First-principles data

With r²SCAN, we obtain for OsAgF6 (P42/mcm, #132) (remark: the magnetic order is undecided) a largest site-resolved magnetic moment of 1.41 μ_B, a μ0M of 0.31 T and a magnetic energy difference ΔE = E_other − EFM (lowest-energy other order) of 0.0 meV per magnetic atom.
Calculations on SnIn2Au2 (P63/mmc, #194) with r²SCAN yield a volume of 23 Å3/atom.
With r2SCAN+U, we obtain for MnAu(SO4)2 (P-1) a largest site-resolved magnetic moment of 4.21 μ_B, a μ0M of 0.29 T and a magnetic energy difference ΔE = E_other − EFM (lowest-energy other order) of 6 meV per magnetic atom.
Calculations on SrCu2GeS4 (Ama2) with PBE yield a calculated density of 4.05 g/cc, a decomposition energy ΔEd (compound minus competing phases) of -1 meV/atom and a cohesive energy per atom of 3.88 eV per atom. In experiments on SrCu2GeS4 (trigonal), the density is 4 g/cm³ (directly measured, not X-ray).
Calculations on Li3FeNbO5 (P-1) with r2SCAN+U yield an enthalpy of formation of -2.4 eV per atom.
Calculations on Zn2MgP2 (R3m, #160) with r2SCAN+rVV10 yield a volume of 19 Å3/atom.
With r2SCANh, we obtain for Hf7Sn3O20 (P2/c) a calculated band gap of 4.1 eV.
Calculations on AlLiTe2 (I-42d, #122) with r2SCAN+rVV10 yield a calculated band gap of 2.7 eV.
Calculations on AlLi3SiO5 (Cm, #8) with r²SCAN yield an enthalpy of formation of -2.7 eV per atom.
With HSE06, we obtain for PbSr4O5 (P21/m, #11) a calculated band gap of 3.8 eV.
Calculations on SO3 (P31) with r2SCAN+rVV10 yield an enthalpy of formation of -1.1 eV per atom. Measurements on SO3 (I, β) find a formation enthalpy of -108.63 kcal/mol (298 K).
With DD-r2SCANH with spin-orbit coupling, we obtain for In4CaCl6 (P4/mnc, #128) a calculated band gap of 2.9 eV.
Calculations on CrBaF6 (R-3m, #166) with r2SCAN+rVV10 yield a magnetic moment per atom of 0.2 μ_B/atom.
With r2SCAN+rVV10, we obtain for Hg3BaSe4 (I222, #23) a magnetic moment per atom of 0.0 μ_B/atom.
Calculations on Pb3SI3Br (P21/m) with HSE06 yield a calculated minimum direct band gap of 2.73 eV.
Calculations on V2CsNSe2 (P4/mmm, #123) with r2SCAN+rVV10 yield a magnetic moment per atom of 0.0 μ_B/atom.